DFT results

CaPdSnGe in Cmc21 by SOGGA (remark: doubtful: it includes the strain energy of another functional's geometry) -> ΔE_mix vs. Cmcm CaPdSn2 and Cmcm CaPdGe2 14.99 meV per atom